Crystal & Space group & Theory & Formation energy per atom [eV atom⁻¹] \\
\hline
GaRuNb & P-62m & DFT-r2SCAN & -0.44 \\
Sb$_4$O$_5$Br$_2$ & P2$_1$/c & DFT-r2SCAN & -1.27 \\
Cd$_3$Tb & P6$_3$/mmc & DFT-r2SCAN & -0.34 \\
Ni$_2$Mg$_3$Ge & Fd-3m & DFT-r2SCAN & -0.30 \\
ScTaSn & P4/nmm & DFT-r2SCAN & -0.42 \\
KOsP & P4/nmm & r²SCAN+rVV10 & -0.40 \\
TiCrIr6 & P-6m2 & DFT-r2SCAN & -0.48 \\
HfCe$_2$K$_3$S$_6$ & C2/m & r²SCAN+rVV10 & -1.96 \\